Computed values

r²SCAN+rVV10 predicts that the etch step H(g) → H (on the site's own Si), with the surface's Si-C parted (the first reaction of H• near the Si-O back bond of (*CH2)2(*O)SiF; CH2 in place of two of the site's O neighbours) on hydroxylated (101) face of α-cristobalite (SiO2) bearing 4.9 Q³ silanols per nm² (1.63 nm² cell) (remark: this method missed its lab check on barriers; another bond may react more easily; semilocal DFT tends to lower or remove radicals' barriers) has an E(TS) − E(adsorbed reactants) of 0.67 eV, a ΔE‡ measured from the separated reactants of 0.57 eV and a back-reaction barrier of 0.54 eV.